DFT results

Calculations on a pair made of Mg at a substitutional site and Al at a substitutional site in cubic carbon (Fd-3m) (charge 0, spin 1/2, about Cs symmetry, nucleus: C with 4 C at 1.53 to 1.55 Å, 2.43 Å from the atom with the most spin, mean of 2 alike) with r2SCAN on HSE06 geometries yield a spin-up minus spin-down electron count in the atom's Voronoi cell of 0.019 electrons.
With PBEsol on HSE06 geometries, we obtain for a pair made of a La vacancy defect and La-site Hf in A-lanthanum sesquioxide (charge +1, spin 1/2, about C1 symmetry, nucleus: La with 7 O at 2.27 to 2.82 Å, 2.63 Å from the atom with the most spin) (remark: a lower, rearranged state exists) a spin-up minus spin-down electron count in the atom's Voronoi cell of -0.005 electrons.
Calculations on a pair made of H in an interstitial position and Si-site vanadium in 4H-carborundum (4H polytype, charge -2, spin 1, on the quasi-cubic site of Si, about Cs symmetry, nucleus: Si with 4 C at 1.82 to 1.90 Å, 3.11 Å from the atom with the most spin, mean of 2 alike) with PBEsol on HSE06 geometries yield a spin-up minus spin-down electron count in the atom's Voronoi cell of 0.014 electrons.
Calculations on a pair made of Ga-site Mg and Ga-site Cd in 3C-gallium monophosphide (charge -1, spin 1/2, about Cs symmetry, nucleus: P with 4 Ga at 2.35 to 2.37 Å, 3.75 Å from the atom with the most spin, mean of 2 alike) with DD-PBE0 on HSE06 geometries yield a spin-up minus spin-down electron count in the atom's Voronoi cell of 0.020 electrons.
With DD-PBE0 on HSE06 geometries, we obtain for a pair made of Hf-site Y and Hf-site Mg in m-hafnium(IV) oxide (charge 0, spin 1/2, about C1 symmetry, nucleus: Hf with 7 O at 2.09 to 2.26 Å, 3.1 Å from the atom with the most spin) a spin-up minus spin-down electron count in the atom's Voronoi cell of -0.005 electrons.
With DD-PBE0 on HSE06 geometries, we obtain for Fe on Hf's site in HfZrO4 (Pc) (polar orthorhombic phase, Hf and Zr in alternate (001) planes, charge +1, spin 5/2, about C1 symmetry, nucleus: Hf with 7 O at 2.02 to 2.29 Å, 4.07 Å from the atom with the most spin) (remark: a lower, rearranged state exists) a spin-up minus spin-down electron count in the atom's Voronoi cell of -0.010 electrons.
Calculations on Y-site Fe in cubic yttrium sesquioxide (Ia-3) (charge -1, spin 2, on the Y site with 6 O at a mean 2.28 Å, about Ci symmetry, nucleus: Fe with 6 O at 2.22 to 2.31 Å, part of the defect and with the most spin) with PBEsol on HSE06 geometries yield a spin-up minus spin-down electron count in the atom's Voronoi cell of 3.637 electrons.
With r2SCAN on HSE06 geometries, we obtain for a pair made of an As vacancy defect and Ga-site Zn in cubic gallium monoarsenide (charge +1, spin 1/2, about Cs symmetry, nucleus: Ga with 4 As at 2.45 to 2.47 Å, 4.03 Å from the atom with the most spin, mean of 2 alike) (remark: this charge is never the stable one) a spin-up minus spin-down electron count in the atom's Voronoi cell of 0.017 electrons.